{"compound": "C3H4N2OS", "space_group": "P21/c", "method": "r²SCAN+rVV10", "electron effective mass m* [m0]": 2.60}
{"compound": "NiSbO2", "space_group": "C2221", "method": "r²SCAN+U shifted to the HSE06 gap", "refractive index n_a at 589 nm": 3.30, "b-axis refractive index at 589 nm": 2.73, "RI at 589 nm (along c)": 2.75}
{"compound": "Sc2PdGe", "space_group": "Fm-3m", "method": "r²SCAN", "interband ε_2 at 3 eV": 11, "interband ε_2 at 5 eV": 15}
{"compound": "CaMgAmNbO6", "space_group": "Pc", "method": "r²SCAN", "saturation magnetization [T]": 0.58}
{"compound": "ScIrAl5", "space_group": "P4/mmm", "method": "r²SCAN", "C11 [GPa]": 237, "C12 [GPa]": 35.9, "C13 [GPa]": 68.5, "C33 [GPa]": 208, "C44 [GPa]": 80.1, "C66 [GPa]": 50.3}
{"compound": "YRhCuSi2", "space_group": "I-4m2", "method": "r²SCAN", "number of 4d electrons per yttrium atom in filled states": 2.2, "barycentre of the filled part of the Y 4d band referenced to the Fermi energy [eV]": -2.76, "number of 4d electrons per rhodium atom in filled states": 8.5, "barycentre of the filled part of the Rh 4d band referenced to the Fermi energy [eV]": -3.07, "number of 3d electrons per copper atom in filled states": 9.7, "barycentre of the filled part of the Cu 3d band referenced to the Fermi energy [eV]": -3.76}
{"compound": "potassium thiobenzoate", "space_group": "C2/c", "method": "r²SCAN+rVV10", "E_form [eV/atom]": -0.28}
{"compound": "MnNi9Al2", "space_group": "P4/mmm", "method": "r²SCAN", "maximum ρλ over the transport axes [×10⁻¹⁶ Ω m²]": 14.4, "degree of transport spin polarisation [%]": 41}
{"compound": "LiAcPt2Si2", "space_group": "P-3m1", "method": "r²SCAN", "unscreened plasma frequency [eV]": 4.87, "root-mean-square Fermi velocity [×10⁵ m/s]": 6.98, "ρ_0λ product [×10⁻¹⁶ Ω m²]": 15.0, "lowest Drude plasma frequency [eV]": 4.39, "largest principal plasma frequency [eV]": 5.09, "resistivity–mean free path product along the best axis [×10⁻¹⁶ Ω m²]": 14.0}
{"compound": "Ba2TeSe", "space_group": "R3m", "method": "r²SCAN+rVV10", "n-type DOS effective mass [m0]": 1.2, "conduction band effective density of states N_c at 300 K [cm^-3]": 3.3e+19, "energy separation to the next conduction band [eV]": 1.59, "valence-band hole effective mass [m0]": 0.66, "valence band DOS mass [m0]": 0.93, "valence-band effective DOS at 300 K [cm^-3]": 2.2e+19}
{"compound": "C12H12Eu2O16", "space_group": "P-1", "method": "r²SCAN+rVV10", "number of 2p electrons per carbon atom in filled states": 2.3, "centroid of the occupied C 2p PDOS (E_VBM = 0) [eV]": -5.12, "number of 2p electrons per oxygen atom in filled states": 4.7, "centroid of the occupied O 2p PDOS (E_VBM = 0) [eV]": -3.19}
{"compound": "ScRuRhSi", "space_group": "F-43m", "method": "r²SCAN", "average partial charge on scandium by Bader partitioning [e]": 1.51, "average partial charge on ruthenium by Bader partitioning [e]": -0.81, "average partial charge on rhodium by Bader partitioning [e]": -0.92, "average partial charge on silicon by Bader partitioning [e]": 0.21}
{"compound": "HfIrSn", "space_group": "P-62m", "system": "119Sn Mössbauer parameters", "method": "r²SCAN", "δ(Sn) relative to CaSnO3 or SnO2 [mm/s]": 1.36, "Sn quadrupole splitting [mm/s]": 0.27, "V_zz at the Sn nucleus [×10²¹ V/m²]": -3.20, "(V_xx − V_yy)/V_zz at the Sn site": 0.21}
{"compound": "Pd2PtAu3", "space_group": "P-1", "method": "r²SCAN", "average partial charge on palladium by Bader partitioning [e]": 0.10, "average partial charge on platinum by Bader partitioning [e]": -0.11, "average partial charge on gold by Bader partitioning [e]": -0.03}
{"compound": "Sc2AgSn", "space_group": "P4/mmm", "method": "r²SCAN", "closest Sc–Ag contact distance [angstrom]": 3.05, "closest Sc–Sn contact distance [angstrom]": 3.05}
{"compound": "Sr2MgAg4Al3", "space_group": "P-4m2", "method": "r²SCAN", "interband ε_2 at 0.5 eV": 79, "interband ε_2 at 0.75 eV": 37, "interband ε_2 at 1 eV": 26, "interband ε_2 at 1.25 eV": 26, "interband ε_2 at 1.5 eV": 18, "interband ε_2 at 2 eV": 9.9}
{"compound": "Ba2AuP", "space_group": "R-3m", "method": "r²SCAN+rVV10", "hydrostatic pressure coefficient of the energy gap [meV/GPa]": -18.8, "calculated ∂E_g/∂(ln V) [eV]": 0.56, "calculated rate of change of the minimum vertical gap with the natural logarithm of volume [eV]": 0.18, "K [GPa]": 30.0}
{"compound": "CaMnO2", "space_group": "P21/m", "method": "r²SCAN+U", "paramagnetic Curie temperature θ_p [K]": -125}
{"compound": "LaYCu4Sn4", "space_group": "P4mm", "method": "r²SCAN", "interband ε_2 averaged over 800–2500 nm": 27}
{"compound": "dilead trioxide", "space_group": "R-3c", "method": "r²SCAN", "conduction-band effective mass parallel to the ab plane [m0]": 1.9, "c-axis electron effective mass [m0]": 0.72}
{"compound": "Ti3NbMn", "space_group": "C2/m", "method": "r²SCAN", "cell volume per atom [Å3/atom]": 15.8}
{"compound": "Cu3NiCr8S16", "space_group": "R3m", "method": "r²SCAN", "bulk modulus K [GPa]": 94}
{"compound": "HgAsP", "space_group": "P-1", "method": "r²SCAN+rVV10", "density of states at the Fermi energy including spin-orbit interaction [per eV per atom]": 0.28}
{"compound": "V6RhCu", "space_group": "Pm-3", "method": "r²SCAN", "450 nm reflectance [%]": 60, "550 nm reflectance [%]": 68, "633 nm reflectance [%]": 68, "650 nm reflectance [%]": 68}
{"compound": "Tl3ZrF7", "space_group": "R3m", "method": "r²SCAN", "E_form [eV/atom]": -2.92}
{"compound": "Cr2Mn4Ga3N3", "space_group": "C2/c", "method": "r²SCAN", "closest Cr–N contact distance [angstrom]": 2.02, "closest Mn–N contact distance [angstrom]": 2.05, "closest Mn–Ga contact distance [angstrom]": 2.66}
{"compound": "Y2Cu5Ga5", "space_group": "Pmmm", "method": "r²SCAN", "average partial charge on yttrium by Bader partitioning [e]": 1.66, "average partial charge on copper by Bader partitioning [e]": -0.44, "average partial charge on gallium by Bader partitioning [e]": -0.22}
{"compound": "ZrTaS4", "space_group": "P2/m", "method": "r²SCAN+rVV10", "450 nm reflectance [%]": 34, "550 nm reflectance [%]": 37, "633 nm reflectance [%]": 33, "650 nm reflectance [%]": 33}
{"compound": "SrMn(SeO3)2", "space_group": "P21/c", "method": "r²SCAN+U", "highest spin moment in any atom-centred sphere [Bohr magnetons]": 4.18, "E(best non-AM order) − E(best AM order) [meV per magnetic atom]": -3.9}
{"compound": "Fe2Al4Si5O18", "space_group": "Cccm", "method": "r²SCAN+U", "electron effective mass m* [m0]": 22.00}
{"compound": "Cs4CuAuP2", "space_group": "C2/m", "method": "r²SCAN+rVV10", "cell volume per atom [Å3/atom]": 32.7}
{"compound": "PdAgAu2", "space_group": "P4/mmm", "method": "r²SCAN", "number of 4d electrons per palladium atom in filled states": 9.4, "barycentre of the filled part of the Pd 4d band referenced to the Fermi energy [eV]": -2.10, "number of 4d electrons per silver atom in filled states": 9.9, "barycentre of the filled part of the Ag 4d band referenced to the Fermi energy [eV]": -4.56, "number of 5d electrons per gold atom in filled states": 9.8, "barycentre of the filled part of the Au 5d band referenced to the Fermi energy [eV]": -4.18}